DFT results

When Br incorporated on the N sublattice in Th3P4-type Zr3N4 (on 1 of 16 sublattice sites) is calculated with PET-MAD-S 1.6 (machine-learned potential), the energy of substitution is 4.3 eV.

We ran DFT (r2SCAN) on a neutral Zn interstitial in Zr8ZnN4 (zirconium zinc nitride) (P-1, #2) (calculated in a cell of 26 atoms) and found that its density of electronic states g(E) within roughly 0.4 eV on either side of the Fermi level is 0.447 states/eV per atom.

We ran PBEsol+D3 on a sheet of ordered In0.5Al0.125Ga0.375S0.75Se0.25 (remark: doubtful: it includes the strain energy of another functional's geometry) and found that its mixing enthalpy ΔH_mix with respect to In2Ga2S3Se and In2Al2S3Se in the same 2D structure is -2.348 meV/atom.

When the (110) face of Ca-In-Bi compound CaIn3Bi2 (C2/c, #15) (t_film = 11.2 Å) is calculated with DFT (PBEsol), the density of electronic states g(E) within roughly 0.2 eV on either side of the Fermi level is 0.366 states/eV per atom.

When Zr2NiSi2 (zirconium nickel silicide) (C2/m, #12) is calculated with DFT (PBEsol), the minimum optical phonon frequency ω_min at the Γ point (imaginary modes negative) is 110.3 cm⁻¹.

We ran DFT (PBEsol) on AgAl3As2Se2 (P-4m2) and found that its calculated largest spacing between adjacent energy levels near the Fermi level is 1.004 eV and its calculated occupied-unoccupied gap is 1.004 eV.

When As substituting for Ge in BaPd3Ge (Imma) (1 in 6) is calculated with TM, the density of electronic states g(E) within roughly 0.4 eV on either side of the Fermi level is 0.420 states/eV per atom.

We ran DFT (r2SCAN) on PbGe3SSe3 (Cm, #8) (remark: doubtful: it relaxed to a cell whose proportions differ from the given one's by over 8%) and found that its mean atomic volume is 25 Å^3/atom.

When the (100) face of Ba-Au-Sn compound BaAu2Sn2 (P4/nmm, #129) (t_film = 4.8 Å) is calculated with DFT (PBEsol), the surface energy is 0.7 J/m2.

We ran DFT (PBEsol) on the (110) surface of NiAu2 (I4/mmm) (10.0 Å film) and found that its calculated band gap is 0.0 eV.

When a neutral Sn-site vacancy in ordered MgSn0.5Si0.5N2 (P2221, #17) (calculated in a cell of 32 atoms) is calculated with DFT (r2SCAN) (remark: doubtful: two programs disagree under PBEsol), the total magnetic moment per cell is 4 μ_B.

We ran r2SCAN+rVV10 on K3H2F (Immm) and found that its hole effective mass m_h* harmonically averaged over directions is 1.723 m₀.

When a neutral Sr vacancy (5-fold site) in Sr5Sn3 (Fmmm) (32-atom cell) is calculated with DFT (r2SCAN) (remark: doubtful: the moment doesn't fit the electron count, so bands are partly filled on this k-mesh), the total magnetic moment per cell is 2.245 μ_B and the maximum spin magnetic moment on a single atom is 0.165 μ_B.

When the (001) surface of ScHfAg (Pnma) (12.0 Å film) is calculated with HSE03, the electron work function is 3.7 eV.

When the (010) face of Rb2TiF5 (rubidium titanium fluoride) (Immm, #71) (t_film = 9.5 Å) is calculated with HSEsol, the maximum spin magnetic moment on a single atom is 0.799 μ_B.

When the Ru-Pt-Pd compound RuPt4Pd3 (I4/mmm, #139) is calculated with DFT (PBEsol), the mean atomic volume is 15 Å^3/atom.